DFT results

| Compound | Case | Method | Remark | log10[k_des,mol (s⁻¹)] at 150 °C | log10[k_des,mol (s⁻¹)] at 250 °C | log10[k_des,mol (s⁻¹)] at 350 °C |
|---|---|---|---|---|---|---|
| amorphous SiO2 with 4.1 OH per nm² | HfCl4 adsorbed on a full inhibitor layer of dichlorodimethylsilane (bound by SiMe2Cl2 + H* → SiC2H6Cl* + HCl; 2.8 per nm²), 1.45 nm² cell | transition-state theory on optB88-vdW//r2SCAN+rVV10 | not checked against measurements; one patch of a glass that a learned potential made; the slab has a lower form; with estimated vibrations | 10.4 | 11.8 | 12.7 |